Task: estimate the r2SCAN result for a K_i-Hf_Si pair in low quartz (silica) (charge +1, atom: Hf with 4 O at 1.91 to 1.97 Å, part of the defect).
Answer: net Bader charge on Hf in the ground state 2.60 e

Q: What does r2SCAN on r2SCAN+rVV10 geometries give for a surface Hf atom (bonded to 4 O and H; 0.9 Å below the adsorbate-free surface's top heavy atom) beside intact adsorbed B2H6 on clean monoclinic HfO2(001) surface (coverage 0.95 per nm²) (remark: the surface is metastable, as it has a lower form; at best metastable, as a reacted form is lower; a bond of the surface opens)?
A: The net Bader charge of the hafnium atom in the ground state is 2.50 e and the Bader charge on core-ionised Hf, counting the hole's positive charge is 2.63 e.

Task: estimate the r2SCAN on r2SCAN+rVV10 geometries result for a Hf atom (bonded to 4 Cl, and to 2 O of the surface) of intact adsorbed HfCl4 on hydroxylated hexagonal La2O3(0001), with 10.0 OH per nm² (coverage 0.83 per nm²) (remark: one of several forms of this termination; the surface is metastable, as it has a lower form; a bond of the surface opens; a little less sure, as it converged slowly).
Answer: Bader charge on core-ionised Hf, counting the hole's positive charge 2.51 e and adsorbate's uptake of Bader electrons in response to core ionisation (overstates the charge transfer) 0.43

Task: estimate the r2SCAN result for Hf at an W site in a-Ta40W35Si25 (mean over sites) (remark: a learned potential made the glass).
Answer: Bader charge of Hf 1.16 e, atoms-in-molecules (AIM) volume of Hf 13.8 Å^3, m_Hf 0 μ_B and shortest interatomic distance from Hf 2.55 Å

Q: What does r2SCAN give for C on O's site next to Mg on Hf's site in HfZrO4 [Pc] (polar orthorhombic phase, Hf and Zr in alternate (001) planes, charge -2, on the O site with 2 Hf at 2.04 to 2.14 Å and 1 Zr at 2.17 Å)?
A: The q_Bader(Hf) for one atom 3.0 Å from the defect center is 2.51 e, the q_Bader(O) for one atom 3.0 Å from the defect center is -1.37 e, the q_Bader(Zr) for one atom 3.1 Å from the defect center is 2.59 e, the q_Bader(O) for one atom 3.2 Å from the defect center is -1.30 e, the q_Bader(O) for one atom 3.5 Å from the defect center is -1.32 e and the q_Bader(O) for one atom 3.6 Å from the defect center is -1.34 e.

Q: What does r2SCAN+rVV10 give for lone hafnium atom on a free-standing one-layer 1T-TiS2 membrane with one missing S atom in the top face (where it lands from above) (remark: the atom pulls one of the sheet's from its place)?
A: The Bader charge of Hf is 1.70 e, the minimum Hf–S separation is 2.34 Å and the minimum Hf–Ti separation is 2.87 Å.

Q: What does r2SCAN give for vacancy-mediated migration of hafnium in Ag (silver) [Fm-3m] (on Ag's site, paired with a vacancy of Ag)?
A: The q_Bader(Hf) at the transition state is 1.61 e, the magnetic moment of Hf at the transition state is 0 μ_B, the transition-state relaxation volume is -1.8 Å^3 and the d_min(Hf-Ag) at the TS is 2.73 Å.

Task: estimate the r2SCAN+rVV10 result for lone hafnium atom on a free-standing one-layer 1T-HfSe2 membrane with one missing Se atom in the top face (where it lands from above).
Answer: Bader charge of Hf 0.75 e, Hf magnetic moment (Hirshfeld) 0.00 μ_B, N↑ − N↓ 0.0 μ_B, minimum Hf–Se separation 2.57 Å and shortest Hf-Hf separation 2.93 Å

Task: estimate the r2SCAN on r2SCAN+rVV10 geometries result for a Hf atom (bonded to 4 Cl, and to F of the surface) of intact adsorbed HfCl4 on fluorinated (101) surface of anatase TiO2 carrying 5.2 terminal (singly bonded) and 5.2 bridging F per nm² (coverage 0.86 per nm²).
Answer: net Bader charge of the hafnium atom in the ground state 2.37 e, Bader charge on core-ionised Hf, counting the hole's positive charge 2.39 e and adsorbate's uptake of Bader electrons in response to core ionisation (overstates the charge transfer) 0.08

Q: What does r2SCAN on r2SCAN+rVV10 geometries give for a Hf atom (bonded to 4 N, and to 2 Si of the surface) of intact adsorbed Hf(NEtMe)4 on p(2×2) asymmetric-dimer reconstruction of clean Si(100) (coverage 0.42 per nm²)?
A: The net Bader charge of the hafnium atom in the ground state is 2.25 e.

Q: What does r2SCAN give for a Li_Ga-Hf_Ga pair in β-gallium oxide (charge -1, on the Ga site with 6 O at 1.94 to 2.07 Å, atom: Hf with 6 O at 1.94 to 2.24 Å, part of the defect)?
A: The net Bader charge on Hf in the ground state is 2.62 e.

Task: estimate the r2SCAN result for Hf migration by the vacancy mechanism in RhSi [Pnma] (on Rh's site, paired with a vacancy of Rh, axes b < a < c).
Answer: hafnium Bader net charge in the minimum-energy state 1.65 e, magnetic moment of Hf in the lowest-energy state 0 μ_B, relaxation volume in the lowest-energy state 2.9 Å^3, shortest Hf-Si distance in the lowest-energy state 2.62 Å and shortest Hf-Rh distance in the lowest-energy state 2.75 Å